optB88-vdW//r2SCAN+rVV10 predicts that the reaction GeH4 → GeH3* + H* (opening one of the surface's Si-Si bonds) on Si(100)-(2×1) with H-Si-Si-H surface dimers (one H per dimer atom) (lateral cell area: 1.18 nm²) (remark: not checked against measurements) has a reaction energy with the products still adsorbed, referenced to the separated reactants of -0.40 eV. r2SCAN on HSE06 geometries predicts that the complex formed by the Si vacancy and a P dopant on a Ge site in zinc-blende SiGe (an ordered alloy, charge -1, spin 1, about C3v symmetry, nucleus: Ge with 4 Si at 2.40 to 2.41 Å, 4.09 Å from the atom with the most spin, mean of 3 alike) (remark: the ground state is unsure) has a N↑ − N↓ in the atom's Voronoi cell of 0.026 electrons. HSE06 ΔSCF on r2SCAN geometries gives an O atom (neighbours Ga at 1.81 Å (which has 4 O), In at 2.15 Å (6 O), In at 2.16 Å (4 O); 2.86 Å from the defect) at an O vacancy holding one H (charge -1; as H on metal; the missing O was bonded to 2 In, 1 Ga and 1 Zn; nearest metals Ga at 2.1 Å, In at 2.1 Å, Zn at 2.4 Å, In at 2.5 Å and In at 3.6 Å) in amorphous In-Ga-Zn-O (In:Ga:Zn = 3:2:1) (remark: not checked against measurements; a learned potential made the glass; metals trap two of the electrons, and in HSE06 such forms are almost never as stable as charge +1; includes a lasting rearrangement of the glass; without the cell's charged background, about 0.2 eV higher per unit of positive charge) a XPS chemical shift ΔEb of the O 1s level relative to its mean in the defect-free film of -0.56 eV. r2SCAN+rVV10 gives an F atom (bonded to 2 Zr of the surface) of reacted NF3 (split into NO (with O from the slab, with no bond to the surface) and 3 × F (on Zr)) on ZrO2(-111) (monoclinic, clean surface) (adsorbate coverage of 0.75 per nm²) (remark: other products may be lower) a closest F–Zr contact distance to the surface of 2.17 Å, a d_max(F–Zr) to the surface of 2.18 Å and a vertical distance above the highest heavy atom of the adsorbate-free surface of 0.0 Å. r2SCAN on r2SCAN+rVV10 geometries predicts that a C atom (bonded to H and 2 C, and to Mo of the surface) of intact adsorbed CoCp2 on bare Mo(110) (coverage 0.89 per nm²) (remark: partly dissociated, with a bond stretched by over 18%) has a ground-state Bader charge of C of -0.24 e, a Bader charge on core-ionised C, counting the hole's positive charge of -1.22 e and a number of electrons gained by the adsorbate on core-hole formation from Bader analysis, which overestimates the charge transfer of 0.86. transition-state theory on PBE0-D3(BJ) gives the gas-phase reaction TiCl3(OiPr) → TiCl3(OH) + propene (remark: not checked against measurements) a log10[k∞(200 °C)/s⁻¹] of -8.4, a log10[k∞(300 °C)/s⁻¹] of -4.5 and a log10[k∞(400 °C)/s⁻¹] of -1.7. r2SCAN meta-GGA gives an O atom (bonded to 1 In and 2 Ga; 3.20 Å from the defect) at an O vacancy (charge 0; the missing O was bonded to 2 Ga and 2 Zn; nearest metals Ga at 1.5 Å, Zn at 1.8 Å, Zn at 1.9 Å, Ga at 2.4 Å and Zn at 3.5 Å) in a-InGaZnO4 (cooling rate 3 K/ps) (remark: not checked against measurements; a learned potential made the glass; with the core hole its sign may differ) an initial-state O 1s core-level shift (CLS) from the mean O binding energy in the defect-free film of -0.02 eV and an initial-state oxygen 1s core-electron binding energy minus that of the same atom without the defect of 0.23 eV. DFT (PBEsol) gives the band of the symmetric Si-Cl stretch of Cl bonded to Si (one mode per cell) at the reacting site after the step O-H* + Si2Cl6 → O-Si(SiCl3)Cl2* + HCl (SiCl3 = trichlorosilyl) on amorphous SiO2 slab bearing 4.1 OH per square nanometer of surface (lateral cell size 1.5 nm²) (remark: not checked against measurements; one small patch, and a learned potential made the glass; the product may have lower forms; less sure, as it couples to atoms that were held; rough, from few k-points) a total in-plane IR intensity per cell (both components added) of 70 km/mol. optB88-vdW//r2SCAN+rVV10 gives the reaction Cl* + MoOCl4 → MoOCl5* (bound by one of its O in the place of that Cl) on Cl-covered m-HfO2(-111) (terminal: 2.3 nm⁻², bridging: 6.9 nm⁻²) (lateral cell area: 1.31 nm²) (remark: not checked against measurements; includes the strain of a crowded layer) a reaction energy with the products still adsorbed, referenced to the separated reactants of -0.22 eV. PBEsol on r2SCAN geometries predicts that slip by [001] on (010) in TiO2 (space group P42/mnm) (between atomic planes 0.90 Å apart) (remark: not checked against measurements; the crystal is soft or unstable, so it depends on the cell's height) has an unstable stacking-fault energy, also relaxed sideways of 1434 mJ/m². r2SCAN meta-GGA gives an In atom (bonded to 5 O; to 6 O without the defect; 3.25 Å from the defect) at interstitial H (charge -1; as H on metal; nearest metals In at 1.9 Å, In at 1.9 Å, In at 2.8 Å, Zn at 3.0 Å and Zn at 3.2 Å) in amorphous In-Ga-Zn-O (In:Ga:Zn = 5:1:6) (remark: such values missed their lab check, which had only other elements; a learned potential made the glass; usually not the lowest form at this charge) an indium-115 quadrupolar coupling C_Q of -340 MHz and an EFG asymmetry parameter η of 0.85. a collision-limit estimate on CCSD(T)//PBE0-D3(BJ) predicts that the gas-phase reaction LaCl3(NMe3) → LaCl3 + NMe3 (remark: not checked against measurements) has an upper limit of log10 k∞ (k∞ in s⁻¹) at 200 °C of 2.4, an upper limit of log10 k∞ (k∞ in s⁻¹) at 300 °C of 5.2 and an upper limit of log10 k∞ (k∞ in s⁻¹) at 400 °C of 7.3. ωB97M-V/SMD//B3LYP-D4 with no outer waters gives [Cr(C2H8N2)(H2O)4]³⁺ in aqueous solution (octahedral, quartet, ligand bound by 2 amine N; ligand, in any protonation state: ethylenediamine) a HOMO eigenvalue of -11.980 eV, an ε_LUMO (orbital may be diffuse) of -0.219 eV, a ΔE_solv (continuum model) of -1864.9 kJ/mol and an electric dipole moment with respect to the center of mass of 6.40 D. HSE06 hybrid DFT gives O vacancy with added N near the amorphous SiO2/amorphous InGaZnO4 interface (z = 0.7 Å into amorphous InGaZnO4, with z = 0 at interface 2) (remark: one site in one model; this method missed its lab check) a Fermi contact coupling of 14N at the atom carrying the most spin, charge state +2 of 36.3 MHz. DLPNO-CCSD(T)/CBS//B3LYP-D4 plus ωB97M-V/SMD solvation gives the reaction in water with H2O2 and As(OH)2(OAs(OH)2) as reactants and As(OH)2(OOH) and As(OH)3 as products (purely implicit solvation in pure water, undissociated molecules at 1 M) (remark: checked against only a few measurements) a ΔG at 25 °C of -2.2 kJ/mol. HSE06 on r2SCAN geometries predicts that an O atom (bonded to 3 Ga; to 4 Ga without the defect; 3.57 Å from the defect) at interstitial H (charge +1; as a hydroxyl; nearest metals Ga at 2.4 Å, Ga at 2.5 Å, Ga at 2.7 Å, Ga at 3.1 Å and Ga at 3.3 Å) in non-crystalline Ga2O3 (remark: such values missed their lab check; a learned potential made the glass; includes a lasting rearrangement of the glass) has a ¹⁷O quadrupole coupling C_Q (eQV_zz/h) of 5.28 MHz.